Computed values

crystal  space group  case  method  remark  result
amorphous In-Ga-O with In:Ga = 2:1  -  O atom (bonded to 1 In and 2 Ga; 2.68 Å from the defect) at an O vacancy (charge 0; the missing O was bonded to 1 In and 2 Ga; nearest metals Ga at 1.5 Å, In at 2.1 Å, Ga at 2.1 Å, In at 3.0 Å and In at 3.5 Å)  HSE06 on r2SCAN geometries  such values missed their lab check; a learned potential made the glass  oxygen-17 quadrupolar coupling C_Q 6.08 MHz
monoclinic zirconium dioxide  P21/c  Mg–Mg defect pair (Mg_{Zr}–Mg_{Zr}), lowest-energy configuration for each charge state  HSE06 hybrid DFT  not checked against measurements  lowest principal value of the elastic dipole tensor for q = -2, EF = E_VBM (positive = expansive) -8.8 eV; intermediate principal component of the defect elastic dipole in charge state -2, Fermi energy at the valence-band maximum, positive for a defect that expands the host -5.5 eV; largest principal elastic dipole component, q = -2, Fermi level referenced to and set at the VBM (positive sign for lattice dilation) 6.2 eV
sinoite (disilicon dinitride oxide)  -  Au_{i} diffusion, path: the lowest for long-range travel along one line, charge -1  HSE06 hybrid DFT  a rival form or path lies close; not checked against measurements  ΔP_min, lowest principal value of the transition-state elastic dipole tensor less the orientational average of the ground-state one (P > 0 for expansion) -3.6 eV; middle principal value of the elastic dipole difference between the transition state and the orientational average of the ground state, positive for expansion 1.3 eV; maximum eigenvalue of the elastic dipole difference P_saddle − ⟨Pgs⟩, with ⟨ ⟩ the average over orientations (positive = expansive) 8.2 eV
CuZn  Pm-3m  sheared along [-1-11] on (112), cell otherwise free to relax  r2SCAN meta-GGA  -  bond length d of the most stretched Cu–Cu pair at a shear strain of 0% 2.919 Å; bond length d of the most stretched Cu–Cu pair at a shear strain of 1.4% 2.947 Å; bond length d of the most stretched Cu–Cu pair at a shear strain of 3.5% 2.989 Å; bond length d of the most stretched Cu–Cu pair at a shear strain of 4.4% 3.006 Å; bond length d of the most stretched Cu–Cu pair at a shear strain of 5.2% 3.023 Å; bond length d of the most stretched Cu–Cu pair at a shear strain of 5.7% 3.033 Å
IrAl  Pm-3m  V_Ir–I complex, 8 Al and 6 Ir around the iodine atom  r2SCAN meta-GGA  the real crystal is probably full of vacancies, unlike this ideal one  lowest of the three local vibrational mode energies of I (host atoms fixed) 17 meV; I vibrational energy ħω (middle of three modes, frozen host lattice) 17 meV; vibrational quantum hν of I in a rigid host (stiffest of three modes) 17 meV
[TiF4(OH)(H2O)]²⁻ in aqueous solution  -  octahedral coordination, spin doublet  ωB97M-V/SMD//B3LYP-D4 with no outer waters  -  Ti IAO atomic charge 1.40 e; ⟨q_IAO⟩ of the F ligands -0.71 e; intrinsic atomic orbital (IAO) charge of the hydroxo ligand -0.64 e; q_IAO(H2O ligand) 0.09 e; partial charge on the most positive H atom from intrinsic atomic orbital analysis 0.421 e; net spin population (α − β) on Ti 0.95
hydroxylated α-Al2O3(0001) surface bearing 15.3 bridging OH per nm²  -  reaction O-H* + TiCp(NMe2)3 → O-Ti(C5H5)(NMe2)2* + HNMe2 (first ligand exchange), cell area 1.37 nm²  transition-state theory on rev-vdW-DF2//r2SCAN+rVV10  r2SCAN+rVV10 missed its lab check on barriers; a lower path may exist  log_10 k(100 °C) for barrier crossing by the adsorbed reactant (k in s⁻¹) -5.8; log_10 k(200 °C) for barrier crossing by the adsorbed reactant (k in s⁻¹) -1.9; log_10 k(300 °C) for barrier crossing by the adsorbed reactant (k in s⁻¹) 0.6; log_10 k(400 °C) for barrier crossing by the adsorbed reactant (k in s⁻¹) 2.4
the reaction Al(N(CH3)2)(EtCp)* → Al(N(CH3)2)* + (EtCp)* on Al-terminated Ni2Al3(10-11)  -  -  RPBE//rev-vdW-DF2  -  activation barrier relative to the adsorbed reactant 0.57 eV
Si(OEt)4 adsorbed on bare Al(111)  -  coverage 0.91 × 10¹⁴ cm⁻², molecular state  r2SCAN+rVV10  some Bader basins are ill defined  net Bader charge of the adsorbate -0.26 e
rutile TiO2  P42/mnm  Ru on Ti's site, net spin 2 μB at charge 0 and 1 μB at charge -1  DD-r2SCAN  depends on the cell's size; such values missed their lab check  vertical emission energy for radiative capture of an electron by the defect in charge state 0 0.55 eV; vertical optical ionization energy, electron to the conduction band, initial charge state -1 1.93 eV
Al2La  Fd-3m  randomly distributed La vacancies, mean over directions with stationary atoms, defect-to-lattice-site ratio 5.9:100, or 18% of the lanthanum positions  LDA + Kubo-Greenwood on PBEsol geometries  -  electrical resistivity in the T → 0 limit 97.0 μΩ-cm; specific residual resistivity of the defects ρ0/c 16 μΩ cm per % of sites
thermal MoSi2 ALD on the Si termination of hexagonal MoSi2(10-11) with MoBr4 in the first half-cycle and SiH2I2 in the second  -  doses: 10 Pa for 2 s then 100 Pa for 10 s, with 5 s purges  a mean-field microkinetic model on optB88-vdW//rev-vdW-DF2 (worse than guessing on published processes)  this model missed its lab check; growth from the precursor alone may be false; some by-products' volatility is assumed; saturation is unsure, as dense layers rebuild the surface; self-limited growth, off the film's composition, with solid MoBr2 favoured  net Mo GPC at 200 °C 0.19 atoms/nm²; net Si GPC at 200 °C 0.064 atoms/nm²